Calculated properties

| compound | symmetry | system | lab value | method | remark | result |
|---|---|---|---|---|---|---|
| Ti3IrPdIn3 | P-6 | Zr substituting for Ti, 1 in 9 | - | GGA-PBEsol | - | mean density of states in a window of roughly ±0.4 eV centred on E_F 0.678 states/eV per atom |
| PdCs2Te2 | Immm | (010) face, 12.3 Å film | - | r²SCAN | - | ionization potential (IP) 3.96 eV |
| LaYSbBi | R3m | - | - | DFT-LDA | - | mean density of states in a window of roughly ±0.4 eV centred on E_F 0.193 states/eV per atom |
| InCu4Tb | F-43m | Y_Tb center, 1 in 4 | - | HSE | - | mean density of states in a window of roughly ±0.4 eV centred on E_F 0.142 states/eV per atom; spin polarization near E_F -5.61 %; total magnetization of the cell 18.05 μB; highest spin moment of any atom 6.057 μB |
| ReK3H6 | Fm-3m | (110) face, 6.0 Å film | - | GGA-PBEsol | - | specific surface energy 0.26 J/m2 |
| cubic antiperovskite Ca3GeO | Pm-3m | Sb substituting for Ge, 1 in 8 | - | GGA-PBEsol | doubtful | substitution energy -0.75 eV |
| AlV3 | Fm-3m | (110) face, 6.4 Å film | - | vdW-DF-C09 | doubtful: it includes the strain energy of another functional's geometry | specific surface energy 2.78 J/m2 |
| AgLaMg | P31m | Cd_Ag center (next to 3 La and 6 Mg), 1 in 9 | - | GGA-PBEsol | - | mean density of states in a window of roughly ±0.4 eV centred on E_F 0.949 states/eV per atom |
| RhCoP | P4/nmm | (100) surface, 3.5 Å film | - | HSE | - | calculated E_g 0.00 eV |
| Ni4La2GeP3 | P4mm | neutral V_La center (next to 4 Ge, 4 La, 8 Ni and 6 P), 30-atom cell | - | PBEsol+DMFT | - | maximum PM-phase persistent d-shell moment 0.056 μB; largest instantaneous d-electron local moment 0.998 μB |
| europium hydride bromide | P4/nmm | Na_Eu center, 12.5% Na | - | HSE | - | calculated largest eigenvalue gap in the neighborhood of the Fermi level 2.197 eV; calculated HOMO-LUMO gap 0.000 eV; total magnetization of the cell 48 μB; highest spin moment of any atom 6.755 μB |
| LaCu2 | - | (110) film, about 13 Å thick | - | GGA-PBEsol | - | workfunction 3.22 eV |
| Ga2ZnZr | P4/mmm | - | - | r2SCAN+SOC | - | mean density of states in a window of roughly ±0.4 eV centred on E_F 0.253 states/eV per atom |
| plutonium(III) oxysulfide | P-3m1 | neutral V_O center, 30-atom cell, from the pure elements | - | SevenNet-l3i5 (machine-learned potential) | - | formation energy E_f 4.58 eV |
| Al3AgLa3Ge2 | P31m | neutral V_Ge center, 27-atom cell | - | HSE03 | - | mean density of states in a window of roughly ±0.4 eV centred on E_F 0.421 states/eV per atom |
| LiNbO3-type ZnSnO3 | R3c | Nb substituting for Zn, 1 in 8 | undoped ZnSnO3 (R3c): band gap = 3.4 eV | DFT-LDA | - | calculated largest eigenvalue gap in the neighborhood of the Fermi level 0.869 eV; calculated HOMO-LUMO gap 0.000 eV |
| NpB12 | Fm-3m | (001) surface, 7.4 Å film | - | PBEsol+SOC | doubtful | calculated E_g 0.00 eV |
| Hg2MgSeTe2 | Cm | - | - | HSE | - | unit cell dimension a 14.96 Å; unit-cell edge length b 4.540 Å; c-axis length 6.358 Å; ρ 6.449 g/cm^3; average nearest-neighbor distance 2.691 Å; interaxial angle β in the conventional cell 115.0 deg |
| Rh8W | - | (110)-cut slab, about 11 Å thick ({100} on the underlying cubic axes), with Pt for the outermost Rh | - | vdW-DF-cx | - | workfunction 5.29 eV |
| μ-phase Ni7Ta6 | - | (10-11) face, 4.1 Å film | - | HSE | doubtful: it includes the strain energy of another functional's geometry | specific surface energy 2.86 J/m2 |
| Al2Fe3 | Fdd2 | (100) face, 6.4 Å film | - | r²SCAN | doubtful: the cells may differ in a second way, such as a distortion that only some of them made, so their differences needn't come from the stated change | net spin moment 1.48 Bohr magnetons per atom |
| Ti2Hf3Ge3 | P63/mcm | - | - | optB88-vdW | - | mean density of states in a window of roughly ±0.4 eV centred on E_F 0.556 states/eV per atom |
| α-lead(II) oxide | - | Lu_Pb center, 1 in 16 | undoped PbO (litharge (α, tetragonal), P4/nmm): band gap = 1.9 eV | DD-RSH-CAM | - | calculated largest eigenvalue gap in the neighborhood of the Fermi level 1.689 eV; calculated HOMO-LUMO gap 0.368 eV; total magnetization of the cell 1 μB; highest spin moment of any atom 0.049 μB |
| NbYN2O | Pmc21 | - | - | GGA-PBEsol | - | static dielectric constant κ 28.9 |
| ZnCd4Mg3O8 | Pmm2 | - | - | MACE-MPA-0 (machine-learned potential) | - | formation energy per atom -1.76 eV per atom |
| Sn2CdMg3O8 | Imm2 | neutral Cd_Mg center (4-fold site), 28-atom cell | - | GGA-PBEsol | - | calculated largest eigenvalue gap in the neighborhood of the Fermi level 1.916 eV; calculated HOMO-LUMO gap 1.916 eV |
| Ta3HfC4 | Cmmm | neutral Ta_Hf center, 32-atom cell | - | r2SCAN-L | - | mean density of states in a window of roughly ±0.4 eV centred on E_F 0.303 states/eV per atom |
| PtSnGe | F-43m | neutral V_Ge center, 24-atom cell | - | r²SCAN | - | mean density of states in a window of roughly ±0.4 eV centred on E_F 0.328 states/eV per atom |
| MgSnSb2 | I-42d | - | - | GGA-PBEsol | - | min. optical phonon freq. at Γ (imag. as negative) 36.33 cm-1 |
| PdTa3 | Cmmm | (100) face, 10.3 Å film | - | r²SCAN | - | average nearest-neighbor distance 2.706 Å; separation of the film's two opposite outermost atomic planes 8.761 Å; separation of the closest pair of atoms 2.630 Å |
| SrBa2Cl6 | P-62m | S_Cl center (12-fold site), 5.56% S | - | BLYP+D3 | - | total magnetization of the cell 1 μB; highest spin moment of any atom 0.747 μB |
| Pd14AuBi | P4/mmm | neutral Bi-on-Pd antisite (site 5 of 5), 32-atom cell, from the pure elements | - | N12 | doubtful: it includes the strain energy of another functional's geometry | formation energy E_f -1.14 eV |